DFT results

La6InGe2 (#189)
functional: DFT (r2SCAN)
ΔEf: -0.64 eV per atom

Sn2BAs (Cmcm)
functional: DFT-PBEsol
ΔEf: 0.27 eV per atom